formula; system; functional; remark; result
bare Cu(111) slab; As atom (bonded to 2 H and C, and to Cu of the surface) of intact adsorbed AsH2(tBu), 1.14 nm⁻² coverage; RPBE ΔSCF on r2SCAN+rVV10 geometries; not checked against measurements; core-level As 3d5/2 binding-energy shift (relative to As bonded to 2 H and C in gaseous AsH2(tBu), after adding the adsorbate-free surface's work function) -0.84 eV
bare, unpassivated (110) GaAs; "surface As atom (bonded to 3 Ga, and to Mg of the adsorbate; 0.2 Å below the adsorbate-free surface's top heavy atom) beside intact adsorbed MgCp2, 0.74 nm⁻² coverage"; HSE06 ΔSCF on r2SCAN+rVV10 geometries; "its lab check passed, but had no case like this; partly dissociated, with a bond stretched by over 18%"; As 3d5/2 CLS relative to the substrate component -0.17 eV
bare, unpassivated (110) In0.5Ga0.5As; "surface As atom (bonded to In, and to 2 O of the adsorbate; 0.5 Å above the adsorbate-free surface's top heavy atom) beside reacted O3 (split into O2 (on As and Ga) and O (on As and Ga)), 0.69 nm⁻² coverage"; PBEsol ΔSCF on r2SCAN+rVV10 geometries; "its lab check passed, but had no case like this; the alloy is an ordered stand-in; other products may be lower"; As 3d5/2 CLS relative to the substrate component 1.75 eV